First-principles data

formula	system	method	interatomic Ge-Cl distance in the activated complex (bond made by the reaction) [Å]	interatomic Ge-H distance in the activated complex (bond made by the reaction) [Å]	Cl-H separation at the saddle point (bond broken in the reaction) [Å]	r‡(Ge-Ge), bond cleaved in the reaction [Å]	lower bound for the TS imaginary mode (magnitude) [cm^-1]
(2×1)-reconstructed Ge(100) with SH/H-capped dimers (one of each per dimer), every SH on the same side of the row	etch step (*Ge)2(*GeH)Ge(SH) + HCl(g) → (*Ge)(*GeH)GeCl(SH) + *GeH (HCl breaking the Ge-Ge back bond), site atom Ge initially bonded to S (2.26 Å) and three Ge (2.45, 2.46, 2.50 Å), 1.28 nm² supercell	r²SCAN+rVV10	3.12	1.74	1.92	2.88	411